[r2SCAN+D3] tetragonal BaN₂ (I4/mmm, no. 139): energy width ΔE of the transparent range above the lowest plasmon resonance = 0.40 eV, bandwidth of hyperbolic dispersion = 0.25 eV, C* = 34, L* = 95, a* = -11, color coordinate b* = 33
[r2SCAN+rVV10] monoclinic BrClOW (C2/m, no. 12): energy width ΔE of the transparent range above the lowest plasmon resonance = 0.51 eV, bandwidth of hyperbolic dispersion = 2.15 eV, C* = 32, L* = 65, a* = -3, color coordinate b* = 32